Crystal & Symmetry & Method & Remark & Formation energy by the RPA [eV per atom] \\
\hline
NbCoSi & Pnma & the RPA on formation and cohesion (on PBEsol's orbitals) & from ferromagnetic hcp Co & -0.70 \\